{"formula": "Ni3TiSe2S2", "sg": "Cmm2", "xc": "r²SCAN", "modulus of rigidity (G) [GPa]": 22.6, "Young modulus [GPa]": 56.6, "negative ratio of transverse to axial strain": 0.25, "ρ_calc [g cm⁻³]": 4.72, "inverse volume compressibility [GPa]": 37.7, "Ranganathan–Ostoja-Starzewski anisotropy index": 0.30}
{"formula": "Ti-Pd-Sn compound Ti8PdSn2", "sg": "No. 12", "xc": "r²SCAN", "average QTAIM charge of Ti [e]": 0.58, "average QTAIM charge of Pd [e]": -1.66, "average QTAIM charge of Sn [e]": -1.51}
{"formula": "Ti4MnCo3", "sg": "P4/mmm", "xc": "r²SCAN", "plasma energy [eV]": 3.49, "rms band velocity at the Fermi level [×10⁵ m/s]": 3.61, "electrical resistivity times electron MFP [×10⁻¹⁶ Ω m²]": 15.7, "smallest intraband plasma frequency [eV]": 3.18, "plasma frequency along the direction where it is highest [eV]": 3.63, "best-axis ρλ [×10⁻¹⁶ Ω m²]": 14.8}
{"formula": "NiFe(BO3)2", "sg": "R-3", "xc": "r²SCAN+U", "modulus of rigidity (G) [GPa]": 82.8, "Young modulus [GPa]": 213, "negative ratio of transverse to axial strain": 0.29, "ρ_calc [g cm⁻³]": 4.38, "inverse volume compressibility [GPa]": 159, "Ranganathan–Ostoja-Starzewski anisotropy index": 0.49}
{"formula": "Pt3Ba2SbO12", "sg": "No. 166", "xc": "r²SCAN", "N(E_F) [per eV per atom]": 0.28}
{"formula": "La2YScSb4", "sg": "P2/m", "xc": "r²SCAN+rVV10", "5s orbital population per Sb atom (occupied states)": 1.5, "centre of gravity of the occupied Sb 5s states with respect to the Fermi energy [eV]": -8.80, "5p orbital population per Sb atom (occupied states)": 3.8, "centre of gravity of the occupied Sb 5p states with respect to the Fermi energy [eV]": -1.99}
{"formula": "Tl5PaS6", "sg": "C2/m", "xc": "r²SCAN+rVV10", "average volume per atom [A^3/atom]": 27}
{"formula": "Ir2Ga", "sg": "C2/m", "xc": "r²SCAN", "CIELAB lightness L*": 82, "CIELAB red-green coordinate a*": -1, "CIELAB yellow-blue coordinate b*": 5, "C*_ab": 5}
{"formula": "Na2AcOsO6", "sg": "P21/c", "xc": "r²SCAN", "product of resistivity and electron mean free path along the least favourable axis [×10⁻¹⁶ Ω m²]": 64.2, "charge-current spin polarization P_j [%]": 98}
{"formula": "CaMgGa", "sg": "P-62m", "xc": "r²SCAN", "product of resistivity and electron mean free path along the least favourable axis [×10⁻¹⁶ Ω m²]": 21.9}
{"formula": "SiO2", "sg": "No. 180", "xc": "r²SCAN", "density of states effective mass for electrons [m_e]": 0.53, "effective DOS N_c (T = 300 K) [cm^-3]": 9.6e+18, "gap to the next-higher conduction band [eV]": 3.27, "hole effective mass [m_e]": 3.5, "hole DOS mass m_dh [m_e]": 9.0, "effective density of states in the valence band at 300 K [cm^-3]": 6.8e+20}
{"formula": "rubidium silver fluoride (Rb2AgF6)", "sg": "No. 139", "xc": "r²SCAN shifted to the HSE06 gap", "ordinary-ray index of refraction at a wavelength of 589 nm": 1.76, "n_c(589 nm)": 1.88}